First-principles data

r2SCAN meta-GGA gives Nb3TaVN5 (Cm) (+2% biaxial strain in the (001) plane) (remark: doubtful: the average over energy may be far from the value at the Fermi level itself, and can even change the other way) a density of states within about 0.2 eV of the Fermi level of 0.090 states/eV per atom.

DFT-LDA predicts that CW (P4/nmm) has a density of states within about 0.2 eV of the Fermi level of 0.487 states/eV per atom and a mean Fermi velocity of 7.021 10⁵ m/s.

WC gives IrPt2PdSi4 (Pm) (+2% biaxial strain in the (010) plane) a density of states within about 0.2 eV of the Fermi level of 0.231 states/eV per atom.

LAK predicts that Sr2Pd4ZnPb3 (P-4m2) has a density of states within about 0.2 eV of the Fermi level of 0.481 states/eV per atom.

HSE06 hybrid DFT gives CuGeTm (P6<sub>3</sub>mc) (+2.4% uniaxial strain along [11-20]) a density of states within about 0.2 eV of the Fermi level of 0.129 states/eV per atom, a spin polarisation near the Fermi level of 9.79 % and a largest spin moment on one atom of 2.006 μB.

r2SCAN meta-GGA predicts that AlRu<sub>5</sub>W<sub>4</sub> (P4/mmm) has a density of states within about 0.2 eV of the Fermi level of 0.815 states/eV per atom.

DFT (PBEsol) predicts that AlGaNi<sub>3</sub>Zn<sub>2</sub> (C2/m) (-0.8% biaxial strain in the (010) plane) has a density of states within about 0.2 eV of the Fermi level of 0.504 states/eV per atom, an energy relative to the unstrained cell of 1.581 meV/atom and a mean in-plane stress, positive in tension of -2.273 GPa.

HSE06 hybrid DFT predicts that Co<sub>3</sub>Ge<sub>3</sub>NiSi (R3) (-1.6% biaxial strain in the (10-10) plane) has a density of states within about 0.2 eV of the Fermi level of 0.274 states/eV per atom, an energy relative to the unstrained cell of 6.754 meV/atom and a mean in-plane stress, positive in tension of -5.979 GPa.

r2SCAN meta-GGA predicts that GePt<sub>7</sub> (Fm-3m) (+2% uniaxial strain along [110]) has a density of states within about 0.2 eV of the Fermi level of 1.040 states/eV per atom, an energy relative to the unstrained cell of 1.603 meV/atom and a uniaxial stress, positive in tension of 1.649 GPa.

MGGAC gives Sr2Mo2CP2 (C2/m) (+2% biaxial strain in the (100) plane, other dimensions held) a density of states within about 0.2 eV of the Fermi level of 0.677 states/eV per atom.

DFT (PBEsol) gives AsNb<sub>3</sub>P<sub>3</sub>Ta (Cm) a density of states within about 0.2 eV of the Fermi level of 0.141 states/eV per atom.

LDA+U gives Eu<sub>2</sub>GeSnZn<sub>2</sub> (P-6m2) a density of states within about 0.2 eV of the Fermi level of 0.227 states/eV per atom, a spin polarisation near the Fermi level of 41.87 % and a largest spin moment on one atom of 6.733 μB.

r2SCAN+rVV10 gives AgPd (Pmmn) (remark: doubtful: the average over energy may be far from the value at the Fermi level itself, and can even change the other way) a density of states within about 0.2 eV of the Fermi level of 0.532 states/eV per atom.

r2SCAN meta-GGA gives AgCo<sub>4</sub>Ru<sub>2</sub> (R3m) a density of states within about 0.2 eV of the Fermi level of 0.866 states/eV per atom, a spin polarisation near the Fermi level of -28.14 % and a largest spin moment on one atom of 1.975 μB.

DFT (PBEsol) gives Fe<sub>4</sub>MnNiPd<sub>2</sub> (P4/mmm) (+2.4% uniaxial strain along [100]) a density of states within about 0.2 eV of the Fermi level of 0.850 states/eV per atom, a spin polarisation near the Fermi level of -14.17 %, a largest spin moment on one atom of 2.918 μB, an energy relative to the unstrained cell of 4.754 meV/atom and a uniaxial stress, positive in tension of 4.949 GPa.

DFT-LDA predicts that C<sub>3</sub>HfNTa<sub>4</sub> (Cm) (+0.5% uniaxial strain along [100]) has a density of states within about 0.2 eV of the Fermi level of 0.431 states/eV per atom.

r2SCAN+SOC predicts that AgCu<sub>3</sub>Ga<sub>3</sub> (I4mm) (on the lattice of AgCu3Al3) (remark: doubtful) has a density of states within about 0.2 eV of the Fermi level of 0.267 states/eV per atom.

r2SCAN+rVV10 predicts that Ir3Rh5 (P4/mmm) has a density of states within about 0.2 eV of the Fermi level of 1.071 states/eV per atom.

DFT (PBEsol) gives Si<sub>2</sub>Y (P6/mmm) (+2% uniaxial strain along [0001]) a density of states within about 0.2 eV of the Fermi level of 0.578 states/eV per atom, a mean Fermi velocity of 6.996 10⁵ m/s and a uniaxial stress, positive in tension of 2.244 GPa.

r2SCAN meta-GGA gives Ba<sub>3</sub>Pb<sub>2</sub>Si<sub>2</sub>Zn<sub>2</sub> (Cm) a density of states within about 0.2 eV of the Fermi level of 0.251 states/eV per atom.

OFR2 gives Nb2Os (P-3m1) (on the lattice of V2Os) a density of states within about 0.2 eV of the Fermi level of 0.506 states/eV per atom and a mean Fermi velocity of 7.705 10⁵ m/s.

optB88-vdW gives ε-Ag3Sn (Pmmn) a density of states within about 0.2 eV of the Fermi level of 0.277 states/eV per atom.

r2SCAN meta-GGA gives Mo<sub>2</sub>RuTi<sub>2</sub> (I4/mmm) (+2.4% uniaxial strain along [100], other dimensions held) a density of states within about 0.2 eV of the Fermi level of 0.495 states/eV per atom, an energy relative to the unstrained cell of 10.17 meV/atom and a uniaxial stress, positive in tension of 9.465 GPa.

WC gives GeNi<sub>2</sub>Si (P2<sub>1</sub>/m) a density of states within about 0.2 eV of the Fermi level of 0.269 states/eV per atom.